Computed values

thermal ALD cycle NbF₅ → purge → SiH₂I₂ → purge for NbSi₂ on the Si-terminated (10-12) surface of NbSi₂, doses: 10 Pa for 2 s then 100 Pa for 10 s, with 5 s purges by a mean-field microkinetic model on r2SCAN+rVV10//rev-vdW-DF2 (worse than guessing on published processes) (remark: this model missed its lab check; depends on steps whose barriers are unknown; some by-products' volatility is assumed; saturation is unsure, as dense layers rebuild the surface; self-limited growth; the amount may depend on the film's assumed reach) -> net Nb growth per cycle at 300 °C 5.0 atoms/nm², net Si growth per cycle at 300 °C 9.9 atoms/nm², net Nb growth per cycle at 400 °C 3.6 atoms/nm², net Si growth per cycle at 400 °C 7.2 atoms/nm²